Computed values

[PBEsol] Si solute at the Σ = 7 (111) twist boundary in face-centred cubic Cu, 0.86 at/nm² of solute (remark: the same calculation in r2SCAN missed its lab check): solute segregation energy from its most stable site in bulk Cu to the most favourable segregation site (negative for exothermic segregation) = -0.12 eV